Calculated properties

HSE gives a lead substitutional on bismuth (site 2 of 2) in La₄Bi₃Te (#139) (16.7% Pb substitution) a density of states within about 0.4 eV of the Fermi level of 0.206 states/eV per atom. HISS gives N substituting for O in CrSnO2 (R-3m) (1 in 14) a density of states within about 0.4 eV of the Fermi level of 0.075 states/eV per atom, a spin polarisation near the Fermi level of 0.09 % and a largest spin moment on one atom of 2.653 μB. HSE predicts that a germanium substitutional on arsenic (site 3 of 5) in ordered MoP₀.₇₅As₁.₂₅ (#8) (on 1 of 15 sublattice sites) has a density of states within about 0.4 eV of the Fermi level of 0.209 states/eV per atom. GGA-PBEsol predicts that a gold substitutional on copper (site 5 of 5) in NiCu₈Al₃ (#5) (on 1 of 32 sublattice sites) has a density of states within about 0.4 eV of the Fermi level of 0.354 states/eV per atom. HSE gives Sc₃Fe₄Ge₂Si₂ (#71) (remark: not the ground state) a density of states within about 0.4 eV of the Fermi level of 0.327 states/eV per atom, a spin polarisation near the Fermi level of -21.18 % and a largest spin moment on one atom of 2.976 μB. r²SCAN predicts that a neutral nickel-site vacancy (site 4 of 7) in V₂Ni₁₃ (#2) (simulation box of 30 atoms) has a density of states within about 0.4 eV of the Fermi level of 1.229 states/eV per atom. r2SCAN+rVV10 gives Mn3Rh2Se8 (C2/m) (remark: not the ground state) a density of states within about 0.4 eV of the Fermi level of 0.253 states/eV per atom, a spin polarisation near the Fermi level of 55.65 % and a largest spin moment on one atom of 4.459 μB. r²SCAN gives A-site-ordered perovskite AgCu₃V₄O₁₂ (remark: doubtful: a missing or small moment may come from starting with too little spin, or none) a density of states within about 0.4 eV of the Fermi level of 0.378 states/eV per atom.